DFT results

ferroelectric Pca2_1 Hf₀.₅Zr₀.₅O₂(001) film sandwiched between W(110) electrodes under short-circuit conditions, 8 cation planes thick, ordered alloy, bcc W strained to fit the film, abrupt single-domain model, polarization counted from cubic fluorite, with 1 O added for each outermost cation at its top interface / TASK on r²SCAN+rVV10 geometries (remark: not checked against measurements; such voltages were far off in lab checks, mostly with the wrong sign) / built-in potential Vbi (n-type Schottky barrier at the top electrode minus that at the bottom, at D = 0): 0.11 V
ferroelectric Pca2_1 Hf₀.₅Zr₀.₅O₂(111) film sandwiched between Ru(0001) electrodes under short-circuit conditions, 6 cation planes thick, ordered alloy, hcp Ru strained to fit the film, abrupt single-domain model, polarization counted from cubic fluorite, with 1/2 O added and 1/2 H added for each outermost cation at its top interface / r²SCAN+rVV10 (remark: not checked against measurements; such voltages were far off in lab checks, mostly with the wrong sign) / built-in potential Vbi (n-type Schottky barrier at the top electrode minus that at the bottom, at D = 0): 0.40 V
ferroelectric Pca2_1 Hf₀.₅Zr₀.₅O₂(001) film sandwiched between Mo(110) electrodes under short-circuit conditions, 8 cation planes thick, ordered alloy, bcc Mo strained to fit the film, abrupt single-domain model, polarization counted from cubic fluorite, with 1/6 O removed for each outermost cation at its top interface / r²SCAN+rVV10 (remark: not checked against measurements; such voltages were far off in lab checks, mostly with the wrong sign) / built-in potential Vbi (n-type Schottky barrier at the top electrode minus that at the bottom, at D = 0): 0.06 V